Relaxed structures from a DFT study of these cases:
- a Si dangling bond (backed by three C) with N in place of the Si near the interface of SiO2 on the polar faces of 4H-SiC (model 3)
- a Si dangling bond (backed by three C) near the interface of SiO2 on the polar faces of 4H-SiC (model 3)

They can include metastable forms and reference structures, such as a clean host or a free molecule. Learned potentials proposed many of the starting structures, and made any amorphous part.

A periodic cell (C91H7NO62Si118, charge +1, net moment 1 μB), relaxed in HSE06:
279
Lattice="11.0972 0 0 -0.4268 11.089 0 -0.2774 0.1456 26.3739" pbc="T T T"
C 4.116 4.492 0.613
C 3.272 7.482 0.598
C 8.03 0.787 0.681
C 5.026 1.524 0.711
C 10.128 3.012 0.739
C 7.13 3.763 0.685
C 5.505 9.644 0.689
C 0.037 0.054 0.758
C 1.955 2.181 0.757
C 1.152 5.219 0.755
C 9.294 5.967 0.799
C 6.309 6.708 0.77
C 0.333 8.171 0.8
C 8.51 8.978 0.821
C 2.41 10.41 0.841
Si 3.711 2.749 1.244
Si 9.77 1.263 1.28
Si 6.735 2.026 1.315
Si 0.725 3.495 1.345
Si 8.845 4.241 1.324
Si 5.843 4.979 1.307
Si 2.864 5.738 1.271
Si 5.008 7.939 1.307
Si 4.185 10.883 1.288
Si -0.107 6.454 1.372
Si 8.026 7.203 1.351
Si 2.028 8.657 1.378
Si 10.228 9.445 1.41
Si 7.173 10.181 1.371
Si 1.624 0.543 1.629
C 9.729 1.274 3.206
C 6.726 2.02 3.206
C 3.721 2.759 3.174
C 0.747 3.496 3.239
C 8.853 4.234 3.221
C 5.857 4.977 3.2
C 2.885 5.728 3.185
C 8.015 7.213 3.237
C 5.008 7.938 3.205
C 7.165 10.16 3.245
C 4.167 10.886 3.205
C -0.097 6.457 3.257
C 2.041 8.664 3.267
C 10.177 9.424 3.289
C 1.615 0.542 3.42
Si 6.3 0.296 3.845
Si 8.438 2.506 3.835
Si 5.435 3.253 3.82
Si 2.458 3.999 3.831
Si 7.574 5.471 3.835
Si 4.583 6.213 3.832
Si 6.722 8.43 3.845
Si 3.345 1.047 3.888
Si 0.311 1.791 3.907
Si 10.564 4.733 3.859
Si 1.612 6.941 3.869
Si 9.726 7.694 3.874
Si 3.744 9.167 3.861
Si 0.769 9.884 3.944
Si 8.879 10.651 3.869
C 6.301 0.293 5.741
C 8.437 2.507 5.737
C 5.442 3.254 5.725
C 2.464 3.999 5.739
C 7.578 5.47 5.734
C 4.588 6.214 5.734
C 6.722 8.425 5.741
C 3.331 1.045 5.778
C 0.322 1.785 5.791
C 10.573 4.735 5.756
C 1.616 6.948 5.766
C 9.722 7.692 5.767
C 3.744 9.172 5.759
C 0.766 9.899 5.82
C 8.87 10.645 5.763
Si 6.724 2.02 6.345
Si 8.864 4.237 6.347
Si 5.866 4.981 6.346
Si 1.614 0.552 6.401
Si 9.714 1.281 6.377
Si 3.743 2.773 6.372
Si 0.76 3.512 6.383
Si 2.89 5.718 6.374
Si -0.092 6.461 6.374
Si 8.009 7.196 6.351
Si 5.017 7.933 6.366
Si 2.048 8.668 6.401
Si 10.147 9.413 6.396
Si 7.156 10.148 6.358
Si 4.174 10.893 6.38
C 6.721 2.016 8.234
C 8.873 4.239 8.234
C 5.865 4.983 8.241
C 8.018 7.198 8.239
C 7.157 10.14 8.249
C 1.609 0.553 8.303
C 9.719 1.275 8.259
C 3.735 2.773 8.261
C 0.765 3.512 8.28
C 2.887 5.722 8.274
C -0.085 6.471 8.269
C 5.016 7.93 8.263
C 2.046 8.674 8.295
C 10.151 9.416 8.29
C 4.166 10.891 8.267
Si 7.157 3.749 8.829
Si 9.302 5.97 8.847
Si 10.993 0.052 8.916
Si 8.009 0.78 8.852
Si 5.005 1.536 8.871
Si 2.043 2.282 8.924
Si 10.15 2.997 8.869
Si 4.157 4.489 8.896
Si 1.184 5.238 8.905
Si 6.316 6.709 8.857
Si 3.315 7.437 8.92
Si 0.341 8.194 8.911
Si 8.444 8.916 8.883
Si 5.447 9.657 8.876
Si 2.463 10.402 8.913
C 8.002 0.766 10.727
C 7.162 3.753 10.697
C 9.322 5.97 10.737
C 6.337 6.716 10.749
C 4.992 1.537 10.76
C 2.041 2.291 10.843
C 10.15 2.981 10.754
C 4.149 4.497 10.803
C 1.174 5.248 10.821
C 3.312 7.435 10.837
C 0.353 8.208 10.833
C 8.458 8.907 10.795
C 5.446 9.651 10.765
C 2.459 10.408 10.813
C -0.539 11.139 10.84
Si 6.721 2.019 11.275
Si 8.88 4.232 11.293
Si 5.888 4.989 11.311
Si 1.604 0.553 11.437
Si 9.667 1.275 11.415
Si 0.732 3.522 11.415
Si -0.1 6.492 11.393
Si 8.056 7.168 11.364
Si 5.043 7.921 11.384
Si 10.151 9.408 11.439
Si 7.155 10.139 11.365
Si 4.177 10.894 11.39
Si 3.76 2.782 11.478
Si 2.869 5.713 11.483
Si 2.066 8.7 11.481
C 6.717 2.001 13.088
C 8.908 4.229 13.118
C 5.891 5.029 13.136
C 7.141 10.113 13.243
C 1.568 0.566 13.324
C 9.627 1.238 13.339
C 0.683 3.574 13.298
C 8.301 7.213 13.349
C 5.101 7.876 13.255
C 4.199 10.889 13.28
C 2.815 5.711 13.449
C -0.251 6.668 13.367
C 2.117 8.731 13.424
C 10.104 9.201 13.448
C 3.787 2.795 13.463
N 9.735 7.686 13.555
Si 6.332 0.34 13.773
Si 0.223 1.809 13.836
Si 6.835 8.365 13.836
Si 3.349 1.016 13.928
Si 8.291 2.622 13.854
Si 5.667 3.317 13.891
Si 10.458 4.824 13.893
Si 7.596 5.254 13.912
Si 4.628 6.159 13.869
Si 3.911 9.161 13.961
Si 8.773 10.578 13.99
Si 2.37 3.934 14.055
Si 1.596 7.061 14.055
Si 0.81 9.935 14.077
C 7.194 3.714 15.106
O 6.499 0.548 15.383
O 0.05 1.892 15.438
O 6.774 8.197 15.449
O 3.391 0.816 15.544
O 10.187 4.939 15.515
O 4.847 5.931 15.467
O 4.293 9.113 15.582
O 8.486 10.619 15.618
O 2.021 3.639 15.676
O 1.683 7.238 15.686
O 0.977 10.229 15.709
H 7.185 3.694 16.191
Si 7.152 11.076 16.45
Si 0.97 2.66 16.513
Si 5.614 8.7 16.476
Si 2.354 0.164 16.601
Si 10.491 4.921 17.111
Si 4.711 6.035 17.067
Si 1.838 6.787 17.244
O 1.651 1.449 17.316
O 6.352 9.91 17.251
O 7.959 1.162 17.46
O -0.062 3.443 17.475
O 0.604 5.852 17.525
O 3.17 5.929 17.457
O 5.272 7.499 17.49
O 5.473 4.823 17.776
O 2.672 10.534 17.818
O 9.312 5.542 18.025
O 1.801 7.871 18.431
Si 7.623 1.648 18.949
O 7.039 3.152 18.948
Si 5.732 4.074 19.185
O 10.5 7.664 19.442
Si 2.567 10.536 19.439
Si 9.609 6.295 19.463
O 4.478 3.155 19.623
O 6.547 0.669 19.669
Si 0.897 8.23 19.747
O 9.01 1.6 19.777
O 3.827 9.624 19.91
O 1.149 9.837 19.863
O 8.161 6.716 20.009
O 3.054 0.946 20.058
O 6.013 5.196 20.306
O 10.386 5.184 20.361
O 5.839 7.84 20.509
Si 3.85 2.176 20.762
Si 6.761 6.545 20.783
Si 4.765 8.932 21.035
O 1.35 7.622 21.184
Si 6.289 0.59 21.281
Si 9.063 1.674 21.386
O 5.03 1.522 21.654
O 5.597 10.148 21.726
O 2.941 3.06 21.753
O 9.44 3.166 21.818
Si 10.355 4.487 21.82
O 10.121 0.636 22.01
O 7.606 1.233 21.963
O 2.802 5.71 22.098
O 3.793 8.156 22.051
Si 2.465 7.282 22.311
O 0.706 4.153 22.418
O 7.101 6.361 22.357
Si 2.304 4.261 22.62
O 9.631 5.53 22.793
O 8.762 9.622 23.28
Si 8.241 5.982 23.428
Si 9.504 11.051 23.457
O 2.022 7.594 23.874
O -0.125 11.041 24.128
O 2.703 4.192 24.204
O 8.654 7.264 24.299
Si 8.068 8.731 24.436
O 9.019 0.814 24.473
O 7.742 4.913 24.502
O 6.462 8.628 24.541
O 5.266 4.11 24.627
O 7.147 2.428 24.677
O 3.968 9.101 24.703
O 5.95 11.106 24.687
O 4.078 6.396 24.774
Si 3.909 4.814 25.114
Si 3.174 7.724 25.061
Si 7.588 0.989 25.2
Si 6.749 3.871 25.205
Si 5.388 9.673 25.207
Si 0.824 0.399 25.576
O 1.366 1.968 25.732
O 8.556 9.405 25.813
O 1.743 10.556 25.809
H 4.755 1.652 25.987
H 9.886 3.181 26.016
H 0.822 5.355 26.031
H 6.05 6.856 26.05
H 9.047 6.131 26.084
H 0.055 8.328 26.078

A periodic cell (C91H7NO62Si118), relaxed in HSE06:
279
Lattice="11.0972 0 0 -0.4268 11.089 0 -0.2774 0.1456 26.3739" pbc="T T T"
C 4.115 4.494 0.612
C 3.272 7.483 0.594
C 8.03 0.789 0.679
C 5.026 1.526 0.709
C 10.127 3.013 0.737
C 7.13 3.764 0.684
C 5.505 9.645 0.687
C 0.036 0.055 0.755
C 1.954 2.182 0.754
C 1.151 5.22 0.752
C 9.293 5.968 0.796
C 6.309 6.709 0.767
C 0.332 8.172 0.798
C 8.51 8.98 0.819
C 2.409 10.412 0.837
Si 3.71 2.75 1.245
Si 9.77 1.265 1.282
Si 6.734 2.027 1.317
Si 0.724 3.497 1.346
Si 8.845 4.243 1.326
Si 5.843 4.981 1.309
Si 2.863 5.739 1.272
Si 5.008 7.94 1.307
Si 4.184 10.884 1.289
Si -0.107 6.455 1.373
Si 8.026 7.204 1.352
Si 2.027 8.659 1.378
Si 10.228 9.446 1.412
Si 7.173 10.182 1.372
Si 1.623 0.544 1.628
C 9.729 1.275 3.203
C 6.726 2.021 3.203
C 3.721 2.76 3.171
C 0.747 3.497 3.235
C 8.853 4.235 3.218
C 5.856 4.979 3.198
C 2.884 5.729 3.182
C 8.015 7.215 3.234
C 5.008 7.94 3.201
C 7.165 10.162 3.242
C 4.167 10.887 3.202
C -0.098 6.458 3.254
C 2.04 8.665 3.263
C 10.177 9.425 3.286
C 1.614 0.543 3.417
Si 6.3 0.297 3.848
Si 8.438 2.507 3.837
Si 5.435 3.255 3.823
Si 2.458 4.001 3.833
Si 7.574 5.473 3.837
Si 4.583 6.214 3.834
Si 6.722 8.431 3.848
Si 3.344 1.048 3.89
Si 0.31 1.792 3.91
Si 10.564 4.734 3.861
Si 1.611 6.943 3.872
Si 9.726 7.695 3.878
Si 3.743 9.168 3.863
Si 0.769 9.885 3.946
Si 8.879 10.652 3.872
C 6.301 0.293 5.739
C 8.437 2.508 5.733
C 5.442 3.255 5.722
C 2.464 3.999 5.736
C 7.578 5.472 5.731
C 4.588 6.215 5.73
C 6.722 8.426 5.739
C 3.331 1.045 5.775
C 0.322 1.786 5.787
C 10.574 4.736 5.752
C 1.616 6.949 5.762
C 9.722 7.693 5.764
C 3.744 9.173 5.756
C 0.765 9.9 5.817
C 8.87 10.646 5.761
Si 6.724 2.021 6.349
Si 5.867 4.982 6.35
Si 1.613 0.552 6.405
Si 9.714 1.282 6.381
Si 3.743 2.774 6.374
Si 0.759 3.512 6.386
Si 8.865 4.239 6.352
Si 2.891 5.72 6.377
Si -0.092 6.462 6.38
Si 8.009 7.198 6.358
Si 5.017 7.935 6.37
Si 2.047 8.668 6.407
Si 10.146 9.413 6.403
Si 7.157 10.148 6.364
Si 4.174 10.893 6.384
C 6.722 2.017 8.231
C 8.874 4.241 8.231
C 5.865 4.984 8.236
C 8.018 7.2 8.236
C 7.159 10.139 8.248
C 1.609 0.553 8.298
C 9.719 1.276 8.255
C 3.735 2.773 8.257
C 0.764 3.512 8.275
C 2.888 5.723 8.269
C -0.084 6.473 8.265
C 5.016 7.931 8.258
C 2.045 8.674 8.293
C 10.15 9.417 8.287
C 4.166 10.891 8.265
Si 7.159 3.751 8.832
Si 10.992 0.052 8.924
Si 8.01 0.779 8.857
Si 5.005 1.536 8.874
Si 2.042 2.282 8.926
Si 10.149 2.998 8.872
Si 4.157 4.49 8.896
Si 1.183 5.239 8.909
Si 9.304 5.974 8.858
Si 6.317 6.71 8.863
Si 3.314 7.438 8.923
Si 0.337 8.195 8.925
Si 8.447 8.914 8.899
Si 5.449 9.656 8.881
Si 2.462 10.401 8.916
C 8.003 0.765 10.727
C 7.164 3.754 10.696
C 9.325 5.973 10.732
C 6.335 6.716 10.74
C 4.994 1.537 10.757
C 2.042 2.29 10.838
C 10.15 2.983 10.751
C 4.15 4.495 10.796
C 1.175 5.247 10.808
C 3.311 7.436 10.834
C 0.35 8.21 10.831
C 8.459 8.904 10.798
C 5.447 9.65 10.764
C 2.459 10.408 10.811
C -0.54 11.141 10.831
Si 6.725 2.02 11.277
Si 8.885 4.243 11.297
Si 5.888 4.994 11.31
Si 1.598 0.553 11.436
Si 9.67 1.275 11.417
Si 0.733 3.527 11.412
Si -0.097 6.494 11.428
Si 8.058 7.162 11.405
Si 5.044 7.917 11.386
Si 7.162 10.132 11.373
Si 4.176 10.892 11.39
Si 3.761 2.782 11.476
Si 2.865 5.711 11.478
Si 2.057 8.697 11.484
Si 10.15 9.408 11.481
C 6.72 2.002 13.086
C 8.913 4.241 13.119
C 5.887 5.03 13.131
C 7.145 10.108 13.248
C 1.567 0.568 13.322
C 9.626 1.244 13.339
C 0.685 3.573 13.293
C 8.277 7.201 13.338
C 5.095 7.877 13.257
C 4.198 10.888 13.276
C 2.817 5.708 13.439
C -0.236 6.656 13.351
C 2.105 8.728 13.423
C 10.106 9.218 13.437
C 3.789 2.793 13.455
N 9.733 7.685 13.645
Si 6.336 0.336 13.767
Si 0.222 1.813 13.83
Si 6.842 8.347 13.84
Si 3.347 1.015 13.918
Si 8.294 2.637 13.85
Si 5.673 3.322 13.886
Si 10.471 4.848 13.888
Si 7.601 5.292 13.902
Si 4.624 6.159 13.859
Si 2.372 3.934 14.041
Si 1.571 7.046 14.041
Si 3.897 9.157 13.955
Si 8.791 10.57 13.99
Si 0.779 9.932 14.071
C 7.193 3.728 15.097
O 6.483 0.549 15.381
O 0.058 1.896 15.437
O 3.396 0.825 15.538
O 10.185 4.917 15.519
O 4.832 5.935 15.465
O 6.758 8.218 15.46
O 4.272 9.121 15.583
O 8.478 10.629 15.622
O 2.032 3.645 15.67
O 1.701 7.231 15.68
O 0.982 10.231 15.71
H 7.188 3.714 16.181
Si 7.14 11.077 16.44
Si 0.983 2.666 16.505
Si 5.596 8.715 16.472
Si 2.357 0.167 16.587
Si 10.496 4.919 17.102
Si 4.699 6.045 17.06
Si 1.836 6.787 17.231
O 1.662 1.454 17.313
O 6.329 9.925 17.259
O 7.943 1.166 17.458
O -0.035 3.451 17.484
O 0.59 5.873 17.532
O 3.163 5.923 17.472
O 5.25 7.511 17.49
O 5.471 4.839 17.779
O 2.679 10.543 17.814
O 9.314 5.523 18.033
O 1.805 7.875 18.425
Si 7.613 1.651 18.941
O 7.032 3.157 18.957
Si 5.727 4.085 19.18
O 10.502 7.665 19.446
Si 2.568 10.54 19.428
Si 9.617 6.291 19.455
O 4.474 3.166 19.627
O 6.539 0.675 19.672
Si 0.902 8.232 19.735
O 8.999 1.601 19.775
O 3.825 9.627 19.911
O 1.151 9.84 19.86
O 8.17 6.713 20.011
O 3.056 0.947 20.062
O 6.01 5.202 20.309
O 10.395 5.19 20.369
O 5.851 7.85 20.51
Si 3.848 2.18 20.759
Si 6.766 6.548 20.778
Si 4.767 8.936 21.029
O 1.355 7.628 21.179
Si 6.284 0.596 21.281
Si 9.057 1.677 21.381
O 5.028 1.531 21.658
O 5.591 10.154 21.728
O 2.936 3.06 21.755
O 9.436 3.169 21.816
Si 10.355 4.488 21.821
O 10.117 0.642 22.008
O 7.603 1.235 21.967
O 3.801 8.15 22.047
O 2.797 5.71 22.098
Si 2.468 7.285 22.304
O 0.703 4.148 22.426
O 7.103 6.364 22.354
Si 2.302 4.261 22.621
O 9.631 5.526 22.802
O 8.761 9.627 23.277
Si 8.24 5.984 23.427
Si 9.501 11.057 23.455
O 2.025 7.598 23.868
O -0.127 11.046 24.125
O 2.703 4.194 24.204
O 8.654 7.269 24.294
Si 8.066 8.735 24.433
O 9.017 0.819 24.471
O 7.736 4.92 24.503
O 6.461 8.632 24.536
O 5.265 4.11 24.625
O 7.147 2.432 24.675
O 3.969 9.103 24.7
O 5.95 11.109 24.686
O 4.078 6.397 24.771
Si 3.909 4.816 25.116
Si 3.175 7.726 25.06
Si 7.587 0.992 25.202
Si 6.747 3.873 25.207
Si 5.387 9.676 25.207
Si 0.822 0.401 25.576
O 1.365 1.97 25.728
O 8.553 9.408 25.809
O 1.742 10.558 25.804
H 4.755 1.654 25.985
H 9.886 3.182 26.014
H 0.821 5.357 26.029
H 6.049 6.856 26.047
H 9.047 6.132 26.081
H 0.054 8.33 26.075

A periodic cell (C91H7NO62Si118, charge -1, net moment 1 μB), relaxed in HSE06:
279
Lattice="11.0972 0 0 -0.4268 11.089 0 -0.2774 0.1456 26.3739" pbc="T T T"
C 4.113 4.498 0.612
C 3.27 7.488 0.591
C 8.028 0.793 0.678
C 5.024 1.53 0.708
C 10.125 3.017 0.736
C 7.128 3.768 0.684
C 5.504 9.649 0.685
C 0.034 0.059 0.753
C 1.952 2.187 0.754
C 1.149 5.225 0.751
C 9.292 5.973 0.795
C 6.307 6.714 0.767
C 0.33 8.177 0.797
C 8.509 8.984 0.818
C 2.407 10.416 0.835
Si 3.709 2.754 1.248
Si 9.768 1.269 1.285
Si 6.732 2.031 1.319
Si 0.723 3.501 1.348
Si 8.844 4.248 1.328
Si 5.842 4.986 1.312
Si 2.86 5.744 1.275
Si 5.007 7.944 1.309
Si 4.182 10.888 1.292
Si -0.109 6.46 1.375
Si 8.025 7.209 1.355
Si 2.026 8.663 1.38
Si 10.226 9.45 1.415
Si 7.173 10.186 1.374
Si 1.622 0.548 1.629
C 9.728 1.279 3.202
C 6.725 2.024 3.201
C 3.72 2.764 3.168
C 0.745 3.502 3.233
C 8.852 4.24 3.216
C 5.855 4.983 3.196
C 2.883 5.734 3.18
C 8.014 7.22 3.233
C 5.006 7.944 3.2
C 7.165 10.165 3.241
C 4.166 10.89 3.2
C -0.099 6.463 3.253
C 2.039 8.67 3.261
C 10.176 9.43 3.286
C 1.613 0.546 3.415
Si 8.437 2.512 3.84
Si 5.435 3.259 3.825
Si 2.457 4.005 3.835
Si 7.574 5.478 3.841
Si 4.581 6.219 3.838
Si 6.3 0.3 3.853
Si 3.344 1.051 3.892
Si 0.31 1.796 3.912
Si 10.563 4.74 3.865
Si 1.609 6.948 3.876
Si 9.725 7.7 3.884
Si 6.721 8.435 3.853
Si 3.741 9.172 3.868
Si 8.878 10.655 3.878
Si 0.767 9.889 3.951
C 6.303 0.295 5.739
C 8.437 2.512 5.729
C 5.444 3.258 5.718
C 2.464 4.004 5.732
C 7.578 5.478 5.73
C 4.587 6.22 5.728
C 6.721 8.431 5.739
C 3.333 1.048 5.771
C 0.322 1.791 5.784
C 10.573 4.743 5.751
C 1.613 6.955 5.761
C 9.721 7.699 5.766
C 3.741 9.176 5.756
C 0.764 9.903 5.817
C 8.871 10.649 5.762
Si 1.615 0.556 6.409
Si 9.714 1.286 6.385
Si 6.725 2.023 6.353
Si 3.744 2.777 6.374
Si 0.759 3.518 6.388
Si 8.863 4.243 6.354
Si 5.867 4.986 6.352
Si 2.888 5.725 6.381
Si -0.093 6.469 6.39
Si 8.009 7.205 6.368
Si 5.016 7.939 6.377
Si 2.043 8.672 6.418
Si 10.146 9.418 6.418
Si 7.16 10.15 6.376
Si 4.174 10.896 6.389
C 9.719 1.282 8.249
C 6.723 2.017 8.228
C 3.737 2.777 8.248
C 8.872 4.245 8.224
C 5.864 4.987 8.231
C 8.018 7.207 8.241
C 1.613 0.559 8.291
C 0.764 3.518 8.268
C 2.885 5.73 8.265
C -0.086 6.481 8.269
C 5.016 7.935 8.258
C 2.04 8.677 8.299
C 10.152 9.425 8.297
C 7.164 10.139 8.255
C 4.168 10.892 8.264
Si 7.157 3.752 8.832
Si 10.996 0.065 8.936
Si 8.015 0.78 8.865
Si 5.005 1.537 8.874
Si 2.043 2.287 8.922
Si 10.149 3.003 8.871
Si 4.153 4.494 8.893
Si 1.179 5.246 8.915
Si 9.301 5.976 8.861
Si 6.316 6.714 8.868
Si 3.313 7.444 8.932
Si 8.457 8.917 8.932
Si 5.454 9.659 8.891
Si 2.462 10.405 8.924
Si 0.331 8.203 8.957
C 8.01 0.764 10.73
C 10.15 2.992 10.74
C 7.157 3.749 10.688
C 9.316 5.966 10.723
C 6.331 6.712 10.738
C -0.104 0.075 10.819
C 4.993 1.536 10.751
C 2.049 2.301 10.819
C 4.14 4.499 10.78
C 1.168 5.253 10.808
C 3.311 7.441 10.835
C 8.476 8.9 10.832
C 5.455 9.65 10.769
C 2.46 10.41 10.81
C 0.338 8.214 10.862
Si 6.725 2.013 11.276
Si 8.879 4.239 11.294
Si 5.875 4.988 11.3
Si 1.608 0.57 11.441
Si 9.678 1.289 11.43
Si 0.735 3.524 11.406
Si -0.12 6.488 11.448
Si 8.055 7.145 11.421
Si 5.047 7.917 11.394
Si 7.177 10.126 11.394
Si 4.178 10.888 11.394
Si 3.762 2.787 11.469
Si 2.857 5.717 11.478
Si 2.049 8.7 11.499
Si 10.167 9.449 11.58
C 6.71 1.985 13.08
C 8.886 4.227 13.108
C 5.844 4.997 13.113
C 1.646 0.633 13.316
C 0.7 3.537 13.281
C 5.107 7.872 13.262
C 7.183 10.098 13.263
C 4.208 10.88 13.274
C 9.606 1.324 13.351
C 3.802 2.807 13.445
C 2.8 5.718 13.432
C -0.291 6.521 13.365
C 8.221 7.035 13.357
C 2.092 8.736 13.424
C 10.226 9.611 13.419
Si 6.352 0.312 13.763
Si 0.243 1.804 13.826
Si 8.279 2.64 13.837
Si 4.611 6.155 13.847
Si 6.883 8.317 13.847
Si 3.381 1.042 13.911
Si 5.652 3.302 13.871
Si 10.472 4.751 13.876
Si 7.541 5.244 13.866
N 9.593 7.222 13.909
Si 2.375 3.938 14.027
Si 1.513 7.051 14.031
Si 3.892 9.146 13.951
Si 0.792 10.024 14.04
Si 8.848 10.646 13.979
C 7.162 3.715 15.083
O 6.47 0.545 15.378
O 0.102 1.881 15.441
O 3.454 0.867 15.538
O 10.207 4.802 15.516
O 4.827 5.931 15.458
O 6.778 8.207 15.468
O 4.283 9.117 15.581
O 8.494 10.697 15.62
O 2.047 3.661 15.662
O 1.685 7.229 15.67
O 1.037 10.279 15.695
H 7.161 3.713 16.167
Si 7.146 11.091 16.424
Si 1.019 2.665 16.501
Si 5.612 8.717 16.462
Si 2.41 0.193 16.57
Si 4.692 6.054 17.047
Si 10.51 4.881 17.092
Si 1.823 6.786 17.21
O 1.725 1.476 17.32
O 6.347 9.928 17.251
O 7.909 1.187 17.459
O 0.015 3.436 17.512
O 0.573 5.877 17.521
O 3.156 5.933 17.467
O 5.254 7.514 17.486
O 5.455 4.845 17.783
O 2.713 10.556 17.81
O 9.321 5.478 18.031
O 1.798 7.872 18.414
Si 7.59 1.657 18.94
O 7.013 3.164 18.986
Si 5.707 4.095 19.182
Si 9.621 6.27 19.436
O 10.498 7.651 19.445
Si 2.568 10.54 19.415
O 4.456 3.174 19.638
O 6.522 0.678 19.681
Si 0.899 8.23 19.718
O 8.979 1.602 19.776
O 1.148 9.84 19.842
O 3.817 9.622 19.919
O 8.17 6.689 19.993
O 3.053 0.939 20.075
O 5.986 5.214 20.314
O 10.397 5.185 20.375
O 5.867 7.865 20.507
Si 3.838 2.179 20.764
Si 6.768 6.551 20.764
Si 4.768 8.935 21.027
O 1.359 7.638 21.171
Si 6.272 0.599 21.287
Si 9.043 1.677 21.378
O 5.021 1.539 21.669
O 5.578 10.157 21.737
O 2.924 3.053 21.765
O 9.424 3.167 21.82
Si 10.348 4.483 21.823
O 10.11 0.646 22.006
O 7.594 1.231 21.975
O 3.813 8.132 22.043
O 2.78 5.705 22.096
O 7.109 6.372 22.343
Si 2.466 7.285 22.296
O 0.692 4.139 22.438
Si 2.291 4.258 22.625
O 9.628 5.52 22.809
O 8.762 9.631 23.276
Si 8.235 5.989 23.422
Si 9.499 11.063 23.454
O 2.027 7.602 23.862
O -0.129 11.054 24.124
O 2.696 4.197 24.209
O 8.653 7.273 24.288
Si 8.066 8.739 24.431
O 9.014 0.821 24.471
O 7.72 4.931 24.499
O 6.461 8.639 24.534
O 5.257 4.106 24.627
O 7.15 2.439 24.674
O 3.97 9.105 24.696
O 5.947 11.115 24.686
O 4.076 6.398 24.768
Si 3.905 4.818 25.119
Si 3.174 7.729 25.057
Si 7.585 0.998 25.203
Si 6.741 3.878 25.208
Si 5.386 9.681 25.208
Si 0.819 0.405 25.577
O 1.362 1.974 25.727
O 8.553 9.41 25.808
O 1.741 10.563 25.801
H 4.752 1.658 25.984
H 9.884 3.185 26.013
H 0.819 5.362 26.028
H 6.049 6.86 26.047
H 9.045 6.137 26.08
H 0.052 8.335 26.075
